When the point defect Cd_Ga (site 1 of 3) in orthorhombic La4Ga3Sn in No. 25 (substitution level 1/12) is calculated with r2SCAN+D3(BJ)-ATM, the substitution energy is 0.99 eV.
When the point defect Bi_Se (site 2 of 3) in orthorhombic Cd2Zn4S3Se3 in No. 25 (substitution level 1/6) is calculated with PBEsol+D3 (remark: doubtful: it includes the strain energy of another functional's geometry), the substitution energy is 2.92 eV.
We ran DFT-PBEsol on Zn substituting for Al (10-fold site) in FeAl3Si2 in Pbcn (1 in 12) and found that its substitution energy is 0.33 eV.
We ran r2SCAN+SOC on the point defect Pb_Sn in hexagonal ZrCuSn in No. 187 (substitution level 1/12) and found that its substitution energy is 0.77 eV.
When Ga substituting for Ge in stannite Cu2CdGeSe4 in I-42m (1 in 4) is calculated with hybrid DFT (HSE06) (remark: doubtful: it includes the strain energy of another functional's geometry), the substitution energy is -0.31 eV.
We ran DFT (r2SCAN) on the point defect P_S (next to 5 Pb and 1 Sn) in monoclinic Pb4SnS5 in No. 12 (substitution level 1/15) (remark: doubtful) and found that its substitution energy is 1.36 eV.
When Br substituting for O in reidite (ZrSiO4) in I41/a (1 in 16) is calculated with MACE-MPA-0 (machine-learned potential), the substitution energy is 5.38 eV.
We ran DFT (LDA) on the point defect Br_Se in triclinic Y6P3TeSe2 in No. 2 (substitution level 1/6) (remark: doubtful: it includes the strain energy of another functional's geometry) and found that its substitution energy is 0.69 eV.
We ran SG4 on the point defect In_Si (next to 3 C) in monoclinic Ge2SiC in No. 6 (substitution level 1/6) (remark: doubtful: it includes the strain energy of another functional's geometry) and found that its substitution energy is 0.69 eV.
We ran DFT-PBEsol on the point defect Cr_Re in cubic NaReF6 in No. 225 (substitution level 1/4) and found that its substitution energy is -1.08 eV.
We ran r2SCAN+D3(BJ)-ATM on the point defect Cd_Ga in chalcopyrite AgGaSe2 (substitution level 1/10) and found that its substitution energy is 0.98 eV.
When the point defect Cr_Fe in edgarite (Nb3FeS6) (substitution level 1/4) is calculated with DFT-PBEsol, the substitution energy is -0.42 eV.
We ran MS1 on Bi substituting for Y (next to 6 Se) in Y4Se3S in Pm-3m (1 in 16) (remark: doubtful: it includes the strain energy of another functional's geometry) and found that its substitution energy is 3.50 eV.
We ran vdW-DF2 on the point defect Ag_Mg in tetragonal MgHgSi2P4 in No. 82 (substitution level 1/8) (remark: doubtful: it includes the strain energy of another functional's geometry) and found that its substitution energy is 2.53 eV.
We ran r2SCAN+D3(BJ) on the point defect Ge_Al (site 2 of 7) in rhombohedral Al7P3As4 in No. 160 (substitution level 1/21) and found that its substitution energy is 2.23 eV.
When the point defect Sb_As in tetragonal VPd5As in No. 123 (substitution level 1/4) is calculated with DFT-PBEsol, the substitution energy is 0.41 eV.
When the point defect Sn_Al (site 6 of 7) in monoclinic MoAl4 in No. 8 (substitution level 1/24) is calculated with DFT-PBEsol, the substitution energy is 0.51 eV.
When the point defect Zr_Hf (12-fold site) in trigonal Hf6VAs2 in No. 157 (substitution level 1/18) is calculated with hybrid DFT (HSE06) (remark: doubtful: it includes the strain energy of another functional's geometry), the substitution energy is -0.08 eV.
We ran AM05 on the point defect In_Au (8-fold site) in tetragonal MgAu6 in No. 123 (substitution level 1/24) (remark: doubtful: it includes the strain energy of another functional's geometry) and found that its substitution energy is -0.75 eV.
When Hg substituting for Al in MgZnGaAl2 in I4mm (1 in 10) is calculated with SevenNet-0 (machine-learned potential), the substitution energy is 0.34 eV.
We ran hybrid DFT (HSE06) on Bi substituting for S in InS in Pnnm (1 in 16) (remark: doubtful: it includes the strain energy of another functional's geometry) and found that its substitution energy is 2.56 eV.
We ran hybrid DFT (HSE06) on the point defect Cd_Nb in trigonal NbS in No. 156 (substitution level 1/18) and found that its substitution energy is 2.55 eV.
When the point defect Lu_La (6-fold site) in monoclinic La3AgO6 in No. 10 (substitution level 1/12) is calculated with hybrid DFT (HSE06) (remark: doubtful: it includes the strain energy of another functional's geometry), the substitution energy is 0.22 eV.
When P substituting for N (next to 3 Ga and 3 In) in Sc3In2GaN6 in P-3m1 (1 in 18) is calculated with DFT-PBEsol, the substitution energy is 1.02 eV.
We ran DFT-PBEsol on the point defect W_Hf in cotunnite HfO2 in No. 62 (substitution level 1/8) and found that its substitution energy is 6.54 eV.
We ran DFT (r2SCAN) on the point defect Pb_Li in rhombohedral LiUO3 in No. 161 (substitution level 1/8) (remark: doubtful: it includes the strain energy of another functional's geometry) and found that its substitution energy is 4.37 eV.
When Fe substituting for Pt (14-fold site) in Pt3Ni4Ge4 in P3m1 (1 in 9) is calculated with DFT-PBEsol (remark: doubtful), the substitution energy is 0.46 eV.
When the point defect S_O (6-fold site) in trigonal Ba3SrTa2O9 in No. 164 (substitution level 1/27) is calculated with optB86b-vdW (remark: doubtful: it includes the strain energy of another functional's geometry), the substitution energy is 2.73 eV.
When Si substituting for P (site 2 of 2) in Cd2Sn2P3Sb in C2 (1 in 12) is calculated with DFT (r2SCAN), the substitution energy is 1.45 eV.
When the point defect Fe_Hg in orthorhombic HgO (substitution level 1/16) is calculated with hybrid DFT (HSE06) (remark: doubtful: it includes the strain energy of another functional's geometry), the substitution energy is -1.54 eV.
When Mg substituting for Li in Li2TlBiCl6 in R-3 (1 in 6) is calculated with SOGGA (remark: doubtful: it includes the strain energy of another functional's geometry), the substitution energy is 0.95 eV.
When Mn substituting for Mg in MgLaPt2Al2 in P-3m1 (1 in 6) is calculated with DFT (r2SCAN), the substitution energy is 0.07 eV.